Simulation summary

At the r2SCAN level, IrPd5 (P-6m2) shows a σ_abs/V for a small spherical nanoparticle in water at λ = 400–700 nm of 13 μm²/μm³ and a σ_abs/V for a small spherical nanoparticle in water at λ = 700–1350 nm of 3.0 μm²/μm³.

At the r2SCAN level, orthorhombic YPt4Ga (Cmcm, No. 63) shows a σ_abs/V for a small spherical nanoparticle in water at λ = 400–700 nm of 14 μm²/μm³ and a σ_abs/V for a small spherical nanoparticle in water at λ = 700–1350 nm of 4.0 μm²/μm³.

At the r2SCAN level, monoclinic SrAu3Al3 (P21/m, No. 11) shows a σ_abs/V for a small spherical nanoparticle in water at λ = 400–700 nm of 20 μm²/μm³ and a σ_abs/V for a small spherical nanoparticle in water at λ = 700–1350 nm of 4.0 μm²/μm³.

According to r2SCAN, HoIrGe (Pnma) has a σ_abs/V for a small spherical nanoparticle in water at λ = 400–700 nm of 12 μm²/μm³ and a σ_abs/V for a small spherical nanoparticle in water at λ = 700–1350 nm of 5.4 μm²/μm³.

According to r2SCAN, monoclinic Mg2TaPd8 (C2/m, No. 12) has a σ_abs/V for a small spherical nanoparticle in water at λ = 400–700 nm of 12 μm²/μm³ and a σ_abs/V for a small spherical nanoparticle in water at λ = 700–1350 nm of 4.2 μm²/μm³.

According to r2SCAN+rVV10, monoclinic NbNi2TeSe2 (P21/m, No. 11) has a σ_abs/V for a small spherical nanoparticle in water at λ = 400–700 nm of 11 μm²/μm³ and a σ_abs/V for a small spherical nanoparticle in water at λ = 700–1350 nm of 5.1 μm²/μm³.

At the r2SCAN level, tetragonal Hf6ZnAl (P4/mmm, No. 123) shows a σ_abs/V for a small spherical nanoparticle in water at λ = 400–700 nm of 14 μm²/μm³ and a σ_abs/V for a small spherical nanoparticle in water at λ = 700–1350 nm of 3.8 μm²/μm³.

At the r2SCAN level, orthorhombic SrIr2Al5 (Immm, No. 71) shows a σ_abs/V for a small spherical nanoparticle in water at λ = 400–700 nm of 24 μm²/μm³ and a σ_abs/V for a small spherical nanoparticle in water at λ = 700–1350 nm of 5.5 μm²/μm³.